Computed values

| Crystal | Symmetry | Method | Optical dielectric constant (real part, 633 nm) | ε_2 at 633 nm |
|---|---|---|---|---|
| Zr2Se2S | #15 | r²SCAN | 2.4 | 6.4 |
| ScPd5Ge | #123 | r²SCAN | 7.2 | 31 |